[DFT (r2SCAN)] chlorine interstitial in low-density a-InGaZnO₄ with a density of 4.75 g cm⁻³, site where it sits as a chloride ion in charge state -1, Cl bonded to In at 2.47 Å and Zn at 2.80 Å, EF at the CBM, relative to ½Cl₂ (remark: a learned potential made the glass; not checked against measurements; one site in one model): formation energy (charge -1) = -1.96 eV
[HSE06-D3(BJ)//r²SCAN+rVV10] clean mixed-dimer InP(001)-(2×4) surface, reaction H2S(g) → SH* + H* (dissociative adsorption; SH goes to the In atom and H to the P atom) at the two atoms of one dimer (bare In and bare P), cell cross-section 2.77 nm² parallel to the surface (remark: not checked against measurements): adsorption energy before reaction (negative if bound) = -0.58 eV, reaction energy (from the separated reactants to the product) = -1.20 eV
[B3LYP-D4/C-PCM with no outer waters] aqueous [Ge(C4H4O6)(OH)3(H2O)]⁻, distorted octahedral, singlet, ligand bound by 1 alcohol O and 1 carboxyl O, protonated at alcohol O and carboxyl O; ligand, in any protonation state: L-tartrate: highest harmonic wavenumber = 3837 cm-1
[r²SCAN+rVV10] clean Si(111)-(2×2) adatom reconstruction, reaction SiH4(g) → SiH3* + H* (dissociative adsorption; SiH3 goes to the Si rest atom and H to the Si adatom) at an adatom and the nearest rest atom (bare Si and bare Si), cell cross-section 1.54 nm² parallel to the surface (remark: not checked against measurements): adsorption energy before reaction (negative if bound) = -0.25 eV, reaction energy (from the separated reactants to the product) = -1.91 eV
[HSE06 on r²SCAN geometries] a-In–Ga–Zn–O with cation ratio In:Ga:Zn = 1:1:2, O atom (neighbours Zn at 1.88 Å (which has 3 O), Zn at 2.02 Å (4 O), In at 2.18 Å (5 O), Zn at 2.19 Å (4 O); 2.6 Å from the defect) at an O vacancy (charge +1; the missing O was bonded to 2 In and 2 Zn; nearest metals In at 2.0 Å, Zn at 2.0 Å, In at 2.5 Å, Zn at 2.6 Å and Zn at 3.5 Å) (remark: not checked against measurements; a learned potential made the glass; this form is never the stable one in HSE06): isotropic ¹⁷O hyperfine coupling = -23.2 MHz, principal ¹⁷O hyperfine value (smallest in size) = -15.8 MHz, principal ¹⁷O hyperfine value (middle in size) = -16.0 MHz, principal ¹⁷O hyperfine value (largest in size) = -37.8 MHz
[rev-vdW-DF2] Ti(CH3CH(CH3)O)(CH3C(CH3)O) adsorbed on Si/Ti-terminated Ti5Si3(0001) (remark: the program warned about an electronic state): shortest bond from adsorbate Ti to surface Si = 2.51 Å, shortest bond from adsorbate Ti to surface Ti = 2.66 Å, shortest bond from adsorbate O to surface Ti = 2.03 Å, shortest bond from adsorbate C to surface Ti = 2.33 Å, shortest bond from adsorbate H to surface Ti = 2.13 Å, longest C-C bond length within the adsorbate = 1.53 Å
[ωB97M-V/SMD//B3LYP-D4] Si–O bond cleavage in SiH₂(OSiH₃)–OSiH₃ (hydrogen silsesquioxane cluster model) by HF with H₃O⁺ in aqueous solution, associative mechanism, 3 additional explicit waters, preformed etchant complex at 1 mol/L (remark: this method missed its lab check): Gibbs energy of the reactant complex relative to the separated reactants (25 °C) = 39.1 kJ/mol, Gibbs energy of the first transition state relative to the separated reactants (Si-F forms and 2 H transfers, 25 °C) = 65.6 kJ/mol, Gibbs energy of the first intermediate relative to the separated reactants (adduct, 25 °C) = 58.3 kJ/mol, Gibbs energy of the second intermediate relative to the separated reactants (adduct, 25 °C) = 35.5 kJ/mol, Gibbs energy of the third transition state relative to the separated reactants (Si-O breaks and 3 H transfers, 25 °C) = 63.2 kJ/mol, Gibbs energy of the product complex relative to the separated reactants (25 °C) = 20.9 kJ/mol
[hybrid DFT (HSE06)] IrO₂ in P4₂/mnm (remark: not checked against measurements; this method has a lower state, which isn't used): ballistic conductance per area (across the (001) plane) = 0.485 ×10¹⁵ S/m², ballistic conductance per area (across the (100) plane) = 0.688 ×10¹⁵ S/m², ballistic conductance per area (across the (110) plane) = 0.653 ×10¹⁵ S/m², ballistic conductance per area (across the (101) plane) = 0.555 ×10¹⁵ S/m², ballistic conductance per area (across the (111) plane) = 0.594 ×10¹⁵ S/m², ballistic conductance per area (mean over all planes) = 0.618 ×10¹⁵ S/m²
[r²SCAN + Boltzmann transport with a constant relaxation time] Pt5CdP in P4/mmm, r2SCAN structure (remark: this method missed its lab check on Hall coefficients for a constant mean free path; a component's sign depends on the scattering that is assumed): ordinary weak-field Hall coefficient at 295 K (negative if electron-like) (field along a) = 3.31 ×10⁻¹⁰ m³/C, ordinary weak-field Hall coefficient at 295 K (negative if electron-like) (field along c) = -0.165 ×10⁻¹⁰ m³/C, ordinary weak-field Hall coefficient at 295 K (negative if electron-like) (averaged over directions) = 2.15 ×10⁻¹⁰ m³/C
[B2GP-PLYP-D3(BJ)//ωB97X-D3(BJ)] electron-impact cracking of Ti(OH)₄ gas to Ti(OH)₃⁺ + OH + 2e⁻ (remark: not checked against measurements): thermochemical threshold energy at 0 K = 11.81 eV
[optB88-vdW//rev-vdW-DF2] reaction Si₃H₈* + F* → SiH₃SiH₂SiH₂* + HF* on Si-terminated NbSi₂(101̄2) (remark: not checked against measurements): reaction energy (each species adsorbed separately) = 0.62 eV
[HSE06 ΔSCF on r²SCAN+rVV10 geometries] hydroxylated m-ZrO₂(1̄11) slab with 4.5 bridge-bonded OH per nm² of surface, O atom (in Cl2HHfO; bonded to H and Hf, and to Zr of the surface) of the adsorbed product of the step O-HfCl3* + H2O → O-HfCl2(OH)* + HCl (earlier: HfCl4 binds at O-H and loses Cl as HCl), areal coverage of 0.75 per square nanometer (remark: its lab check passed, but had no case like this; the product may have lower forms): core-level O 1s binding energy (from the vacuum level of the adsorbate-free surface, calibrated to one measured line) = 535.95 eV, core-level O 1s binding-energy shift (relative to the substrate's own line) = 1.32 eV
[HSE06-D3(BJ)//r²SCAN+rVV10 with a ωB97M-V cluster correction] (101)-oriented α-cristobalite SiO₂ with 4.9 single surface silanol groups per square nanometer, etch step (*O)3SiH + HCl(g) → (*O)3SiCl + H2(g) (HCl replacing H), computational cell spanning 1.63 nm² in the surface plane (remark: not checked against measurements): adsorption energy before reaction (negative if bound) = -0.48 eV, reaction energy (from the separated reactants to the separated products) = -0.91 eV, reaction energy (from the separated reactants to the adsorbed products, before desorption) = -0.99 eV, desorption energy of the gaseous product = 0.08 eV
[ωB97X-D3(BJ)] gaseous Se(OEt)2⁻, doublet, anion of: diethoxoselenium: Hirshfeld charge on the Se atom = -0.09 e, Hirshfeld charge on each ethoxo ligand = -0.46 e, Hirshfeld spin population on the Se atom = 0.67, Hirshfeld spin population on each ethoxo ligand = 0.16
[rev-vdW-DF2 with HSE06 band edges] ferroelectric orthorhombic HfO₂, Pd at the Hf position, atoms exchanged with reservoirs of the pure elements (remark: not checked against measurements): formation energy with Fermi level in mid gap = 9.90 eV, most stable charge with Fermi level in mid gap = -1 e
[r²SCAN + Boltzmann transport with a constant relaxation time] Hg in P6/mmm, r²SCAN geometry (remark: this method missed its lab check on Hall coefficients for a constant mean free path; the lattice has imaginary phonons at 295 K in one or more functionals): ordinary weak-field Hall coefficient at 295 K (negative if electron-like) (field along a) = -6.02 ×10⁻¹⁰ m³/C, ordinary weak-field Hall coefficient at 295 K (negative if electron-like) (field along c) = -6.78 ×10⁻¹⁰ m³/C, ordinary weak-field Hall coefficient at 295 K (negative if electron-like) (averaged over directions) = -6.27 ×10⁻¹⁰ m³/C